First-principles data

transition-state theory on optB88-vdW//r²SCAN+rVV10 predicts that the reaction [CH3O]* + Ru(tmm)(CO)3 → [CH3O]Ru(tmm)(CO)2* + CO (Ru(tmm)(CO)3 = tricarbonyl(trimethylenemethane)ruthenium) at a full inhibitor layer of trimethoxy(phenyl)silane (bound by SiPh(OMe)3 → SiC8H11O2* + CH3O*; 1.1 per nm²) on bare TiN(100) (1.78 nm² cell, gas at 10 Pa) (remark: not checked against measurements; from a constrained structure, not a true saddle; with estimated vibrations) has a Arrhenius activation energy of the reaction from the adsorbed state (250 °C) of 1.94 eV, a log10 of the rate constant of the reaction from the adsorbed state in s⁻¹ (250 °C) of -5.6, a log10 of the reverse rate constant in s⁻¹ (250 °C) of 2.6 and a log10 of the reaction probability per collision (250 °C) of -16.0.
r²SCAN+rVV10 gives the reaction Mo(CO)6 → Mo(CO)5* + CO on hydrogen-terminated silicon (110) surface with one H atom on each topmost Si (1.25 nm² cell) (remark: not checked against measurements) a reaction energy (from the separated reactants to the adsorbed products) of 0.55 eV, a reaction energy (from the separated reactants to the separated products) of 0.65 eV and a desorption energy of the gaseous product of 0.10 eV.
transition-state theory on optB88-vdW//r²SCAN+rVV10 gives the reaction O-H* + HfCpCl3 → O-Hf(C5H5)Cl2* + HCl (HfCpCl3 = trichloro(cyclopentadienyl)hafnium) at a full inhibitor layer of aniline (bound by aniline + OH* → C6H6N* + H2O; 4.2 per nm²), less one molecule per cell, on amorphous HfO2 with 6.7 OH/nm² (1.19 nm² cell, gas at 10 Pa) (remark: not checked against measurements; from a constrained structure, not a true saddle; one patch of a glass that a learned potential made; the true top may be higher; with estimated vibrations) a log10 of the rate constant of the reaction from the adsorbed state in s⁻¹ (250 °C) of 1.6.
HSE06-D3(BJ)//r²SCAN+rVV10 predicts that the reaction O-[C3H9Si]* + Cu(dmap)2 → O-Cu(dmap)* + [C3H9Si]dmap (Cu(dmap)2 = bis(1-dimethylamino-2-propoxo)copper) at a full inhibitor layer of (dimethylamino)trimethylsilane (bound by SiMe3(NMe2) + H* → SiC3H9* + C2H7N; 0.7 per nm²) on amorphous SiO2 with a methylated surface, used as a model of SiOCH, having 2.8 Si-CH3 and 1.4 OH per square nanometer (1.45 nm² cell) (remark: not checked against measurements; one patch of a glass that a learned potential made; the slab may have a lower form) has a transition-state energy (relative to the separated reactants) of 0.60 eV, an activation barrier (from the adsorbed state) of 1.58 eV, a reaction energy (from the separated reactants to the adsorbed products) of -0.21 eV and a reaction energy (from the separated reactants to the separated products) of 0.47 eV.
r²SCAN+rVV10 predicts that the reaction Hf(NMe2)4 → Hf(NMe2)3* + NMe2* (Hf(NMe2)4 = tetrakis(dimethylamido)hafnium) at a full inhibitor layer of butanethiol (bound by BuSH + OH* → C4H9S* + H2O; 5.5 per nm²) on (0001) facet of wurtzite-type ZnO bearing 5.6 bridging hydroxyl (OH) groups per square nanometer (1.44 nm² cell) (remark: not checked against measurements; from a constrained structure, not a true saddle; the polar slab has an unscreened field) has a transition-state energy (relative to the separated reactants) of 9.17 eV, an activation barrier (from the adsorbed state) of 9.73 eV and a shift of the transition-state energy by the inhibitor (inhibited less uninhibited surface, each at its best site) of 12.19 eV.
transition-state theory on optB88-vdW//r²SCAN+rVV10 gives the reaction MoCl5 → MoCl4* + Cl* on clean Ru(10-10) surface (0.92 nm² cell, gas at 10 Pa) (remark: r2SCAN+rVV10 missed its lab check on sticking probabilities; its electronic state is in doubt; r2SCAN+rVV10's magnetism here may be an artefact) a log10 of the net rate per site in s⁻¹, ignoring competing reactions (150 °C) of 4.2, a log10 of the net rate per site in s⁻¹, ignoring competing reactions (250 °C) of 4.1, a log10 of the net rate per site in s⁻¹, ignoring competing reactions (350 °C) of 4.0 and a log10 of the net rate per site in s⁻¹, ignoring competing reactions (450 °C) of 3.9.
r²SCAN+rVV10 predicts that the reaction [C7H5O2]* + HfCl4 → Cl* + [C7H5O2]HfCl3* at a full inhibitor layer of benzoic acid (bound by PhCOOH → C7H5O2* + ½ H2; 5.4 per nm²), less one molecule per cell, on bare Cu(111) (1.48 nm² cell) has a reacting Hf-O distance at the transition state of 2.11 Å, a reacting Hf-Cl distance at the transition state of 2.93 Å and a reacting Cl-Cu distance at the transition state of 3.30 Å.
r²SCAN+rVV10 predicts that the reaction C5H14NSi* → CH2* + C4H12NSi* at a full inhibitor layer of (dimethylamino)trimethylsilane (bound by SiMe3(NMe2) → SiC5H14N* + ½ H2; 2.0 per nm²) on clean W(110) surface (1.48 nm² cell) has a Si-C distance at the transition state (a bond that the reaction breaks) of 2.07 Å, a lower bound on the transition state's imaginary frequency of 86 cm-1 and a zero-point correction to the activation barrier of -0.01 eV.
transition-state theory on HSE06-D3(BJ)//r²SCAN+rVV10 predicts that H2 adsorbed on a full inhibitor layer of 1-octanethiol (bound by OctSH + OH* → C8H17S* + H2O; 4.5 per nm²) on amorphous Al2O3 with 7.2 OH/nm² (1.11 nm² cell, gas at 10 Pa) (remark: r2SCAN+rVV10 missed its lab check on layers' densities and losses; one patch of a glass that a learned potential made; the slab has a lower form) has a log10 of the equilibrium fractional coverage by the intact molecule, ignoring reactions (250 °C) of -9.1.
transition-state theory on rev-vdW-DF2//r²SCAN+rVV10 predicts that the reaction [C4H10O3Si]H* + MoCl5 → [C4H10O3Si]MoCl4* + HCl at a full inhibitor layer of butyltrihydroxysilane (bound by Si(nBu)(OH)3 + NH2* → SiC4H11O3* + NH3; 3.4 per nm²) on a-Si3N4 surface bearing 4.3 NH2 groups and 4.3 NH groups per nm² (1.16 nm² cell, gas at 10 Pa) (remark: not checked against measurements; from a constrained structure, not a true saddle; its edge-sharing tetrahedra may be unusually reactive; its electronic state is in doubt; one patch of a glass that a learned potential made; the slab has a lower form; with estimated vibrations) has a log10 of the net rate per site in s⁻¹, ignoring competing reactions (250 °C) of -6.5, a log10 of the net rate per site in s⁻¹, ignoring competing reactions (400 °C) of -5.5 and a log10 of the net rate per site in s⁻¹, ignoring competing reactions (550 °C) of -4.9.
transition-state theory on rev-vdW-DF2//r²SCAN+rVV10 gives the reaction [C5H4N]H* + Ru(EtCp)2 → [C5H4N]Ru(EtCp)* + EtCpH (Ru(EtCp)2 = bis(ethylcyclopentadienyl)ruthenium) at a full inhibitor layer of pyridine (bound by pyridine → C5H4N* + H*; 2.0 per nm²) on amorphous MoO3 with 4.1 OH per nm² (a model of molybdenum's native oxide) (1.46 nm² cell, gas at 10 Pa) (remark: not checked against measurements; a structure isn't fully relaxed; from a constrained structure, not a true saddle; its electronic state is in doubt; one patch of a glass that a learned potential made; with estimated vibrations) a log10 of the rate constant of the reaction from the adsorbed state in s⁻¹ (250 °C) of -15.4.
rev-vdW-DF2//r²SCAN+rVV10 gives the reaction MoO2(acac)* + H2 → MoHO2* + Hacac on Cu2O(100) with 5.6 bridging OH per nm² (a model of copper's native oxide), carrying the product of O-H* + MoO2(acac)2 → O-MoO2(acac)* + Hacac (1.43 nm² cell) (remark: not checked against measurements; the precursor's own reaction is doubtful) an activation barrier (from the adsorbed state) of 1.17 eV, a transition-state energy (relative to the separated reactants) of 1.07 eV, a reaction energy (from the separated reactants to the adsorbed products) of 0.62 eV, a reaction energy (from the separated reactants to the separated products) of 1.33 eV and a desorption energy of the gaseous product of 0.72 eV.
rev-vdW-DF2//r²SCAN+rVV10 predicts that the reaction Ru(tmm)(CO)3 → C7H5O3Ru* + H* (by C-H scission, and then H2O leaves to the gas; Ru(tmm)(CO)3 = tricarbonyl(trimethylenemethane)ruthenium) at a full inhibitor layer of (dimethylamino)trimethylsilane (bound by SiMe3(NMe2) + H* → SiC3H9* + C2H7N; 2.8 per nm²), less one molecule per cell, on wurtzite CoO(0001) with 5.7 bridging OH per nm² (a model of native cobalt oxide) (1.40 nm² cell) (remark: not checked against measurements; this method nearly closes the oxide's gap) has a transition-state energy (relative to the separated reactants) of 0.55 eV, an activation barrier (from the adsorbed state) of 1.18 eV, a shift of the transition-state energy by the inhibitor (inhibited less uninhibited surface, each at its best site) of 0.21 eV, a reaction energy (from the separated reactants to the adsorbed products) of 0.05 eV and a reaction energy (from the separated reactants to the separated products) of 0.68 eV.